| formula | system | functional | distance between molybdenum and the coordinating oxygen of the ligand [Å] | shortest Mo–O(hydroxo) bond distance [Å] | greatest molybdenum–oxygen distance to coordinated OH⁻ [Å] | r(Mo–O_water) [Å] |
|---|---|---|---|---|---|---|
| [Mo(H3SiO4)(OH)3(H2O)] in aqueous solution | trigonal bipyramidal, triplet, ligand bound by 1 O, protonated at O ×3; ligand, in any protonation state: silicate | B3LYP-D4/C-PCM with no outer waters | 2.015 | 1.909 | 1.920 | 2.214 |